First-principles data

ordered In0.2Ga0.8P0.2As0.8 (R3m) (+0.75% biaxial strain in the (0001) plane) was studied in PBEsol (remark: doubtful: the gap is so narrow that the bands may be crossed or inverted), where its calculated lowest direct bandgap equals 0.040 eV. SnCl4 (I-42m) was studied in vdW-DF-cx (remark: without LO-TO splitting), where its highest-frequency Γ mode without LO–TO splitting equals 364 cm-1.